[r²SCAN+rVV10] polar o-phase (Pca21) ZrO₂ (101) film with 8 layers of metal ions and vacuum on both sides, polar axis c, bare (remark: not checked against measurements; it may have no barrier to the lower form; only metastable): mean bond length in cation layer 1 (counted from the polarization's positive face) = 2.038 Å, mean bond length in cation layer 2 (counted from the polarization's positive face) = 2.131 Å, mean bond length in cation layer 3 (counted from the polarization's positive face) = 2.131 Å, mean bond length in cation layer 4 (counted from the polarization's positive face) = 2.129 Å, mean bond length in cation layer 5 (counted from the polarization's positive face) = 2.135 Å, mean bond length in cation layer 6 (counted from the polarization's positive face) = 2.144 Å
[r²SCAN+rVV10] isolated slab with 6 metal-atom layers built from bulk P21/c HfO₂ in the (100) orientation, at -3% biaxial strain, bare (remark: not checked against measurements): mean bond length in cation layer 1 (counted from the surface, mean of both faces) = 2.070 Å, mean bond length in cation layer 2 (counted from the surface, mean of both faces) = 2.105 Å, mean bond length in cation layer 3 (counted from the surface, mean of both faces) = 2.109 Å